{"compound": "uncovered (110) face of molybdenum", "system": "surface Mo atom (bonded to H and 10 Mo; level with the adsorbate-free surface's top heavy atom; one of 2 alike) beside the adsorbed product of the step NH3 → NH2* + H* (NH3 dissociates at a bond to H), coverage 0.89 per nm²", "method": "PBEsol ΔSCF on r2SCAN+rVV10 geometries", "remark": "the product may have lower forms", "Mo 3d5/2 BE (vs. EF, one-point calibration to experiment) [eV]": 227.71, "Mo 3d5/2 relative binding energy (substrate line set to zero) [eV]": -0.18}